Calculated properties

Q: What does EAM (force field) give for TaNiAl2 (space group I-4m2) (remark: doubtful: it relaxed to a cell whose proportions differ from the given one's by over 8%)?
A: The volume is 15.2 Å³ per atom.

Task: estimate the revTPSS result for a neutral Se vacancy (VSe) (site 1 of 2) in ordered ZnS$_{0.5}$Se$_{0.5}$ (space group No. 160) (supercell size: 32 atoms, reference: pure elements) (remark: doubtful: it includes the strain energy of another functional's geometry).
Answer: defect formation energy 3.38 eV

Experiment gives AlN (P63mc) an ionisation energy of 9.5 eV (air-exposed epitaxial film, unchanged after sputter and anneal, synchrotron ARUPS).
Q: What does LAK give for the (110) surface of AlN (space group Fm-3m) (21.5 Å film)?
A: The ionization potential is 4.70 eV.

Q: What does DFT (PBE) give for MoCoSi (1 1 0) (space group No. 216) (3.9-Å-thick slab)?
A: The surface energy is 2.09 J/m².

Task: estimate the r2SCAN meta-GGA result for TiNbGe$_{4}$ (space group No. 22).
Answer: density of states within about 0.2 eV of the Fermi level 0.332 states/eV per atom

Q: What does PET-MAD-S 1.6 (machine-learned potential) give for TaNbAsP (0 1 0) (space group No. 44) (8.5-Å-thick slab)?
A: The surface energy is 2.63 J/m².

Task: estimate the DFT (PBEsol) result for Hf$_{2}$N$_{2}$O (1 0 0) (space group No. 12) (17.8-Å-thick slab).
Answer: ionization potential 4.88 eV

Task: estimate the PBE0@PBE result for AuAgI$_{2}$ (space group No. 160).
Answer: computed band gap 1.84 eV

Q: What does DFT (PBEsol) give for InCu$_{3}$O$_{2}$ (0001) (space group No. 166) (13.0-Å-thick slab)?
A: The ionization potential is 4.33 eV.

Q: What does PET-OMat-S (machine-learned potential) give for a neutral Cd vacancy (VCd) (next to 4 S) in Zn$_{2}$Cd$_{3}$S$_{4}$Te (space group No. 119) (supercell size: 30 atoms, reference: pure elements)?
A: The defect formation energy is 3.28 eV.

Q: What does rev-vdW-DF2 give for an atomically thin sheet of TaMoS$_{4}$ (space group No. 8) (number of layers: 2)?
A: The density of states within about 0.2 eV of the Fermi level is 0.467 states/eV per atom.

Task: estimate the DFT (PBEsol) result for TaVN$_{2}$ (11$\bar{2}$0) (space group No. 187) (5.7-Å-thick slab).
Answer: surface energy 3.25 J/m²

Q: What does r2SCAN meta-GGA give for the (010) surface of HfPtSi (space group Pnma) (5.9 Å film)?
A: The surface energy is 2.41 J/m².

Task: estimate the r2SCAN meta-GGA result for a neutral As vacancy (VAs) (site 4 of 5) in ordered In$_{0.8}$Ga$_{0.2}$As (space group No. 8) (supercell size: 30 atoms, reference: pure elements).
Answer: defect formation energy 2.79 eV

Q: What does DFT (PBEsol) give for a neutral Pt vacancy (VPt) in B2 PtAl (Pt-rich limit, 32-atom supercell)?
A: The defect formation energy is 1.31 eV.

Q: What does HSE06@PBE give for ordered Ge$_{0.75}$Si$_{0.25}$ (1 0 0) (space group No. 12) (6.5 Å film with H-terminated surfaces)?
A: The ionization potential is 4.97 eV.

Task: estimate the DFT-LDA result for a sheet of ZrCl (space group R-3m) (3 layers).
Answer: work function 4.10 eV

Task: estimate the DFT (PBEsol) result for a neutral vanadium vacancy ($\mathrm{Vac_{V}}$) in Ti$_{2}$VPt (space group No. 225) (periodic cell with 32 atoms).
Answer: mean outward shift of the defect site's first shell of neighbours -0.054 Å and largest shift of a host atom 0.054 Å

Task: estimate the DFT (PBE) result for Hf$_{2}$Sn$_{2}$S$_{5}$Se$_{2}$Te (space group No. 1).
Answer: density of states within about 0.4 eV of the Fermi level 0.175 states/eV per atom and energy of mixing from Sn4S5Se2Te and Hf4S5Se2Te in the Cm structure 38.45 meV/atom

Q: What does r2SCAN meta-GGA give for rock salt BaS (0 0 1) (9.6-Å-thick slab)?
A: The surface energy is 0.37 J/m².

Task: estimate the r2SCAN+rVV10 result for an atomically thin sheet of Hf$_{2}$ZrSe$_{4}$Te$_{2}$ (space group No. 12) (1-layer slab).
Answer: electron affinity 4.97 eV

Task: estimate the MACE-MPA-0 (machine-learned potential) result for Y$_{3}$FeCu (space group No. 176).
Answer: elastic constant C44 20.84 GPa, highest zone-centre vibration of the computed cell 329.4 cm⁻¹, energy of mixing from Y3Cu2 and Y3Fe2 in the P63/m structure 23.55 meV/atom, Poisson's ratio (Hill average) 0.335, longitudinal speed of sound in a polycrystal 3.675 km/s and transverse speed of sound in a polycrystal 1.833 km/s

Task: estimate the SevenNet-0 (machine-learned potential) result for Ni$_{2}$CuSn (0 1 0) (space group No. 40) (9.2-Å-thick slab).
Answer: surface energy 0.97 J/m²

Q: What does PW91 give for the (001) surface of FeSi-type OsSi (space group P213) (9.6 Å film) (remark: doubtful: it includes the strain energy of another functional's geometry)?
A: The surface energy is 2.62 J/m².